DFT results

compound, symmetry, case, functional, remark, result
RuPt, P4/nmm, -, r²SCAN, -, net magnetic moment 0.00 μB/atom
Zn3SiAs2Se2, P-4m2, "temperature: 300, grain: 20", r²SCAN, -, lattice thermal conductivity along c at 300 K by the Boltzmann equation in r2SCAN 12.35 W/(m K)
Ga3Rh5O12, R3, temperature: 300, r²SCAN, -, lattice thermal conductivity along c at 300 K by the Boltzmann equation in r2SCAN 24.33 W/(m K)
Na3CaCrRe3B8P16(0001) surface, R3m, spin-restricted, r²SCAN, may be polar, surface energy 1.45 J/m2